Computed values

Compound; Symmetry; Case; Theory; Remark; Substitutional energy [eV]
scandium titanium tin nitride (Sc2TiSnN); #123; La(Sc), 1 in 12; DFT-PBEsol; -; 1.48
cesium magnesium zinc arsenide (CsMg2Zn2As3); #115; K(Cs), 1 in 4; DFT-HSE06; doubtful: it includes the strain energy of another functional's geometry; 0.25
rock-salt ZrN; -; Ca(Zr), 1 in 27; DFT-HSE06; doubtful; 1.22
D019 Ti3In; #194; Sn(Ti), 1 in 18; DFT-PBEsol; -; -0.10
HfZr3NbN5; Cm; C substituting for N (site 5 of 5), 1 in 15; DFT-PBEsol; doubtful; 1.35
titanium cobalt germanide (TiCoGe); #157; Pd(Ge) (next to 3 Co and 6 Ti), 1 in 9; DFT (LDA); doubtful: it includes the strain energy of another functional's geometry; 2.24
Sr2AgCu3P4; C222; Au substituting for Cu (5-fold site), 1 in 9; BEEF-vdW; -; 0.39
ordered Ge0.375Si0.625; #115; Sn(Si) (next to 2 Ge and 2 Si), 1 in 20; DFT (LDA); doubtful: it includes the strain energy of another functional's geometry; 0.42
Ag-Cu-Al compound Ag3CuAl2; #156; Ga(Al) (site 2 of 2), 1 in 8; r2SCAN+SOC; doubtful: it includes the strain energy of another functional's geometry; 0.15
LN-type ZnTiO3; -; Pd(Ti), 1 in 8; rev-vdW-DF2; doubtful: it includes the strain energy of another functional's geometry; 8.51
W3O8; P2/c; Ta substituting for W (site 1 of 2), 1 in 12; DFT-HSE06; doubtful: the cell isn't fully relaxed; -3.50
ordered In0.5Al0.5O; #166; Ti(Al), 1 in 7; DFT-HSE06; doubtful: it includes the strain energy of another functional's geometry; 0.02
Ni2PTe2; P63/mmc; Al substituting for Ni, 1 in 12; r2SCAN+rVV10; doubtful; -0.17
lanthanum platinum copper silicide (La2Pt4CuSi3); #21; As(Si) (5-fold site), 1 in 9; DFT-r2SCAN; -; 0.30
strontium gadolinium oxide (SrGd2O4); #227; K(Sr), 1 in 4; PET-OMat-S+D3(BJ) (machine-learned potential); -; 3.65
A15 V3Pt; Pm-3n; Ta substituting for V, 1 in 24; OFR2; doubtful: it includes the strain energy of another functional's geometry; 0.22
Nb5BSi3; P63/mcm; Ga substituting for B, 1 in 4; DFT-PBEsol; -; 2.02
tantalum niobium tungsten carbide (Ta3Nb3W2C4); #156; Zr(Ta) (site 2 of 3), 1 in 12; r2SCAN+SOC; -; 0.01
Cu-Al compound Cu7Al; #225; Ga(Al), 1 in 4; DFT (LDA); -; 0.28
rock-salt SnTe; -; Ru(Sn), 1 in 16; DFT-r2SCAN; -; 1.82
Mg-Zn-Al compound Mg3Zn8Al; #160; Sn(Al), 1 in 4; r2SCAN+SOC; doubtful: it includes the strain energy of another functional's geometry; 0.34
Zn3Mo2O9; P21/m; Te substituting for Mo (site 2 of 2), 1 in 4; DFT-HSE06; doubtful: it includes the strain energy of another functional's geometry; 5.14
palladium boride (Pd2B); #58; Al(Pd), 1 in 16; DFT-r2SCAN; -; 0.80
chalcopyrite CuGaTe2; #122; Bi(Ga), 1 in 8; rev-vdW-DF2; doubtful: it includes the strain energy of another functional's geometry; 1.54